First-principles data

We ran PET-OMat-S (machine-learned potential) on Zr2NbSb (P4/mmm) and found that its average volume per atom is 21.3 Å3/atom.
We ran r2SCAN meta-GGA on Ag2Co8Ni (C2/m) (cell parameters taken from Rh2Co8Ni) and found that its net spin moment is 1.41 μ_B/atom.
When Ni5GaAs (P4/mmm) is calculated with PET-OMat-S (machine-learned potential), the isotropic shear modulus μ (Hill approximation) is 69.24 GPa, the Young's modulus (Voigt–Reuss–Hill average) is 182.9 GPa, the elastic tensor component C11 is 230.9 GPa, the elastic tensor component C12 is 126.3 GPa, the elastic tensor component C13 is 147.5 GPa and the elastic tensor component C33 is 224.9 GPa.
When LiCu2F4 (Fd-3m) (cell parameters taken from LiAg2F4) is calculated with GGA-PBEsol, the average DOS within approximately ±0.4 eV of the Fermi level is 0.801 states/eV per atom, the DOS spin polarization near E_F is -84.11 % and the maximum spin magnetic moment on a single atom is 0.425 μ_B.